Task: estimate the Stillinger-Weber (force field) result for Cd3 Hg2 Se2 Te3 (space group Cm, No. 8).
Answer: shear modulus (Hill average) 19.81 GPa, Young's modulus (Hill average) 51.99 GPa, Poisson's ratio (Hill average) 0.312, longitudinal speed of sound in a polycrystal 3.275 km/s, transverse speed of sound in a polycrystal 1.712 km/s and elastic Debye temperature 180.7 K

Task: estimate the GW (G₀W₀@r2SCAN) result for a neutral Xe interstitial in tetragonal GeS2 (space group I-42d) (30-atom cell).
Answer: computed widest gap near the Fermi level 3.367 eV and computed gap between filled and empty levels 3.367 eV
Measurements on undoped GeS2 (amorphous) find an optical gap of 3.07 eV (298 K, Tauc gap).